Calculated properties

At the HSE06 level, orthorhombic ZrPbO<sub>3</sub> (+1% (001) biaxial strain) shows a d<sub>max</sub> from Zr to its first coordination shell of 2.266 angstrom and a perpendicular strain ε<sub>⊥</sub> along the (001) normal of -0.645 %.